Simulation summary

r²SCAN gives monoclinic Cr₃Te₄ a volume of 25.1 Å³/atom.
r²SCAN gives a Sr₂CaSi₂O₇(211) slab (P4̄2₁m) a surface energy of 0.94 J/m2.
r²SCAN+U+rVV10 gives Fe₂O₂(OH)₂·H₂O (P2₁) a formation energy of -1.35 eV/atom.
r²SCAN gives hexagonal YGaO₃ (P6₃cm) a density of 5.58 g/cm³ and a cohesive energy of 6.09 eV/atom.
r²SCAN gives a TbPtIn(112̄1) slab (P6̄2m) a surface energy of 1.17 J/m2.
r²SCAN predicts that Ba₄Mn₂TiSnO₁₁ (P4₂/mmc) has a magnetic moment of 0.00 μB/atom.
r²SCAN gives FeCo (P6₃/mmc) a formation energy of 0.05 eV/atom.
r²SCAN predicts that Li₂Mg₃VMo₆N₁₂ (P3̄1m) has a calculated band gap of 0.00 eV.
r²SCAN+rVV10 gives the (110) surface of Cd2TeS (I-42d) a surface energy of 0.45 J/m2.
r²SCAN gives BaTi₃N₄ (P4/nmm) a bulk modulus of 143 GPa.
DD-r²SCANH with spin-orbit coupling predicts that Cs₂ZnSn (Cmcm) has an excess of the least direct gap over the band gap by DD-r2SCANH of 0.00 eV.
r²SCAN+rVV10 predicts that In₂CrTe₆ (P1̄) has an energy above competing phases of 107 meV/atom and a cohesive energy of 2.93 eV/atom.